Formula & Symmetry & Case & Functional & Remark & Result \\
\hline
Sr2FeNbO6 & P21/c & neutral Sr-on-Nb antisite, 40-atom cell & SCAN+rVV10 & not the ground state; doubtful & largest spin moment on one atom 4.123 μB \\
Re2K4OCl10 & Fmmm, No. 69 & - & PBEsol & not the ground state; doubtful: differences from other cells or methods may come from unequal k-meshes, smearings or other settings & largest spin moment on one atom 0.448 μB \\
Pd2CoGe5Sb3 & P1, No. 1 & - & PET-OMat-S (machine-learned potential) & - & formation energy -0.07 eV/atom \\
(010)-oriented potassium nitrite surface & P2_1/c, No. 14 & film thickness 4.8 Å & HSEsol & - & theoretical smallest direct gap 4.738 eV \\
(11-20)-oriented YLaO2 surface & R-3m, No. 166 & film thickness 13.4 Å & HSE06 & doubtful: it includes the strain energy of another functional's geometry & surface energy 0.83 J/m2 \\
Fr2Sb2As & Fmmm, No. 69 & - & r2SCAN & doubtful & mean electron effective mass 0.59 m_e \\
(110)-oriented Sc4GeTe4 surface & C2/m, No. 12 & film thickness 3.8 Å & r2SCAN & - & surface energy 0.69 J/m2 \\
Y3LaS6 & P2_1/m, No. 11 & - & HSE06 & - & shortest distance between two atoms 2.655 Å \\
Rb2Ti6O13 & C2/m & neutral Ti vacancy (site 2 of 3), 42-atom cell & HSE06 & - & theoretical gap between filled and empty levels 1.572 eV; net spin moment of the cell 4 μB; largest spin moment on one atom 1.411 μB \\
(10-10)-oriented Nb2HfC3 surface & P-3m1, No. 164 & film thickness 5.5 Å & PBEsol & - & density of states within about 0.2 eV of the Fermi level 0.636 states/eV per atom \\
Cd2SiGeP3As & P1 & - & PET-MAD-S 1.6 (machine-learned potential) & - & volume 22.5 Å³/atom \\
(010)-oriented ZnAu4Ge surface & Fddd, No. 70 & film thickness 8.9 Å & r2SCAN & - & work function 4.94 eV \\